Computed values

Cs2TeCl4Br2 [No. 139], (1 0 0) face, slab thickness = 3.8 Å by HSE06 hybrid DFT -> ionization energy 6.72 eV
Al6C3N2 [No. 166], Ga atom occupying an Al lattice site (next to 3 C), 1 out of 24 by r2SCAN meta-GGA -> lattice constant a 3.257 Å, lattice constant c 40.34 Å, mean distance from the doped site to its 3 nearest neighbours 1.933 Å, change in volume per atom 0.240 %
Sr3Ni4Sb4 [No. 121], neutral Sb-on-Ni antisite, 33-site supercell, all Δμ = 0 relative to the elemental phases by HSE06 hybrid DFT (remark: doubtful: it includes the strain energy of another functional's geometry) -> formation energy 1.27 eV
CsTlF2 [No. 12], (0 0 1) face, slab thickness = 5.4 Å by DFT (PBEsol) -> calculated band gap 3.71 eV
chalcopyrite CuBSe2, Bi atom occupying a Se lattice site, 5% Bi doping by DD-RSH-CAM (remark: doubtful: a hybrid seldom loses a moment, so this one has probably kept a false state from its start) -> calculated widest gap near the Fermi level 1.630 eV, calculated gap between filled and empty levels 0.000 eV, net spin moment of the cell 0.000 μB, largest spin moment on one atom 0.000 μB
TaV2N3 [R32] by r2SCAN meta-GGA -> formation energy -1.33 eV per atom
VRh8 [No. 139] by DFT-LDA -> calculated band gap 0.00 eV
InGa3TeSe3 [Cm], sheet, 2 layers by PBEsol+D3(BJ) (remark: doubtful) -> ionization energy 5.35 eV
La3PdZn [C2/m] by r2SCAN meta-GGA -> lattice constant a 9.272 Å, lattice constant b 6.878 Å, lattice constant c 9.674 Å, density 7.122 g/cm³, mean distance to the nearest neighbour 2.935 Å, β of the conventional cell 117.2 °
BaMgTe2O7 [No. 40], Sb atom occupying a Te lattice site (4-fold site), 1 out of 12 by r2SCAN+D3(BJ)-ATM -> net spin moment of the cell 1 μB, largest spin moment on one atom 0.150 μB
ScSe2, (001) film, ~10 Å thick, outermost Se replaced by Te by TASK -> electron affinity 3.37 eV
HfTi2SiO8 [No. 44], neutral Ti vacancy (site 2 of 2), calculated in a cell of 48 atoms by DD-r2SCANH -> calculated widest gap near the Fermi level 2.038 eV, calculated gap between filled and empty levels 1.499 eV, net spin moment of the cell 4 μB
RuPt [P4/nmm], neutral Ru-on-Pt antisite, 36-atom cell, Ru-rich by BEEF-vdW (remark: doubtful: it includes the strain energy of another functional's geometry) -> formation energy 0.22 eV
Hf3IrAu2Al3 [No. 189], (10-10) face, slab thickness = 11.6 Å by HISS -> density of states within about 0.2 eV of the Fermi level 0.311 states/eV per atom
As2S2Se [No. 14], sheet, 1L nanosheet by HISS -> calculated band gap 3.35 eV; vs measured: bulk As2S2Se (amorphous): optical gap 2.1 eV
Ti3Nb2 [No. 139], neutral Ti vacancy (next to 5 Nb and 5 Ti), 25-atom supercell, Nb-rich conditions by r2SCAN+SOC (remark: doubtful: it includes the strain energy of another functional's geometry) -> formation energy 1.58 eV